Formula & Space group & Method & DOS within ~0.2 eV of E_F [states/eV per atom] \\
\hline
hexagonal NbCuCo & P6₃/mmc & LDA & 0.699 \\
trigonal Ni₂PdIn₂ & P3m1 & PBEsol & 0.542 \\